[PBEsol] ZnScPdNi [No. 216]: formation energy from the elements = -0.6 eV per atom
[SevenNet-0 (machine-learned potential)] HfAuF6 [No. 148]: formation energy from the elements = -2.6 eV per atom
[r²SCAN] Pb2CdSSe2 [I4mm]: formation energy from the elements = -0.6 eV per atom
[r2SCAN+rVV10] MgScAlHfO6 [No. 146]: formation energy from the elements = -3.6 eV per atom
[r²SCAN] Tl2SeCl4Br2 [No. 139]: formation energy from the elements = -0.8 eV per atom
[HSE06] RuPt6Ni [No. 123] (remark: doubtful): formation energy from the elements = -0.2 eV per atom
[rev-vdW-DF2] ordered Sn0.75Ge0.25Se2 [No. 164]: formation energy from the elements = -0.3 eV per atom
[LDA] Sc2OsCu [No. 123]: formation energy from the elements = -0.4 eV per atom
[SG4] In7N3As3Sb [No. 44] (remark: doubtful: it includes the strain energy of another functional's geometry): formation energy from the elements = 0.2 eV per atom
[PBEsol] Zr2FeIn [P4/mmm]: formation energy from the elements = -0.3 eV per atom
[PBEsol] Mo2Co5NiAl4 [I4/mmm]: formation energy from the elements = -0.4 eV per atom
[PBEsol] ordered ScAl3As0.5P1.5 [No. 38] (remark: doubtful: it relaxed to a cell whose proportions differ from the given one's by over 8%): formation energy from the elements = -0.4 eV per atom
[WC] ordered Ba0.5Sr0.5PtPb3 [No. 38] (remark: doubtful: it includes the strain energy of another functional's geometry): formation energy from the elements = -0.4 eV per atom
[LDA] Zn2HgN6F6 [No. 12] (remark: doubtful: it includes the strain energy of another functional's geometry): formation energy from the elements = -1.3 eV per atom
[r²SCAN] VGeO4 [No. 59]: formation energy from the elements = -2.2 eV per atom
[PBEsol] Ta5Al3 [No. 140]: formation energy from the elements = -0.2 eV per atom